First-principles data

r2SCAN predicts that MgHf₂Au₂ in P4/mbm, No. 127 has a bare conduction-electron plasma energy Ep of 3.51 eV, a minimum principal-axis bare plasma energy ħω_p,min of 2.51 eV, a lowest plasmon energy of 14.06 eV, a plasmonic FOM (−Re ε/Im ε) at 633 nm of 0.17, a fraction of incident sunlight absorbed by an opaque specimen of 41 % and a daylight transmission at 10 nm thickness of 25 %.
r2SCAN predicts that LiPd3Ga in Cmcm has a bare conduction-electron plasma energy Ep of 5.90 eV, a minimum principal-axis bare plasma energy ħω_p,min of 5.70 eV, a plasmonic FOM (−Re ε/Im ε) at 633 nm of 0.63, a fraction of incident sunlight absorbed by an opaque specimen of 34 %, a daylight transmission at 10 nm thickness of 34 % and a spectral width of the indefinite-permittivity range of 0.00 eV.